Simulation summary

r²SCAN gives Pb2NaCuS2F2 (P-4m2) an electron effective mass of 0.47 electron masses.
r2SCAN+D3(BJ) gives C10H12O8 (P-1) (remark: doubtful) an electron effective mass of 5.69 electron masses.
TPSS gives BaAgAlF6 (P312) an electron effective mass of 0.63 electron masses.
GAM predicts that ZnBr2 (I-42d) has an electron effective mass of 0.37 electron masses.